First-principles data

Tricarbonyl(2,3-dimethylbutadiene)ruthenium adsorbed on a full inhibitor layer of (dimethylamino)trimethylsilane (bound by SiMe3(NMe2) + H* → SiC3H9* + C2H7N; 0.7 per nm²) on SiOCH, modeled as methylated amorphous SiO2 with 2.8 Si-CH3 and 1.4 OH per nm² (supercell area 1.45 nm², p_gas = 10 Pa) was studied in transition-state theory on optB88-vdW//r2SCAN+rVV10 (remark: not checked against measurements; one patch of a glass that a learned potential made; the slab may have a lower form; with estimated vibrations), where its log10 of the equilibrium site occupancy (fraction of sites) by the intact molecule at 250 °C, neglecting reactions equals -7.8.
Within transition-state theory on r2SCAN+rVV10, tetrakis(dimethylamido)hafnium adsorbed on a full inhibitor layer of methoxytrimethylsilane (bound by SiMe3(OMe) → SiC4H11O* + ½ H2; 2.7 per nm²), less one molecule per cell, on bare W(110) slab (supercell area 1.48 nm², p_gas = 10 Pa) (remark: not checked against measurements; with estimated vibrations) is found to have a log10 of the equilibrium site occupancy (fraction of sites) by the intact molecule at 250 °C, neglecting reactions of -5.4.
Bis(acetylacetonato)dicarbonylruthenium adsorbed on a full inhibitor layer of aniline (bound by aniline → C6H6N* + ½ H2; 1.9 per nm²) on bare Ru(0001) (1.57 nm² cell, gas at 10 Pa) was studied in transition-state theory on r2SCAN+rVV10 (remark: not checked against measurements; with estimated vibrations), where its log10 of the equilibrium site occupancy (fraction of sites) by the intact molecule at 250 °C, neglecting reactions equals 0.0.
Bis(ethylbenzene)molybdenum adsorbed on a full inhibitor layer of acetic acid (bound by AcOH + NH2* → C2H3O2* + NH3; 4.3 per nm²) on amorphous Si3N4, surface groups: 4.3 NH2/nm² + 4.3 NH/nm² (supercell area 1.16 nm², p_gas = 10 Pa) was studied in transition-state theory on optB88-vdW//r2SCAN+rVV10 (remark: not checked against measurements; crowded by its periodic images; one patch of a glass that a learned potential made; the slab has a lower form; with estimated vibrations), where its log10 of the equilibrium site occupancy (fraction of sites) by the intact molecule at 250 °C, neglecting reactions equals -3.6.